Computed values

- orthorhombic Ni1 Si1 in Pnma, No. 62, random distribution of Mg on the Si sublattice, 12.0 per 100 lattice sites, or 24% of the Si sites: PBEsol (remark: a cell changed shape, which a film might not allow) smallest nearest-neighbour separation between magnesium atoms 2.75 Å, minimum Mg–Si nearest-neighbor distance 2.56 Å, minimum Mg–Ni nearest-neighbor distance 2.33 Å, smallest nearest-neighbour separation between silicon atoms 2.47 Å, minimum Si–Ni nearest-neighbor distance 2.15 Å, smallest nearest-neighbour separation between nickel atoms 2.37 Å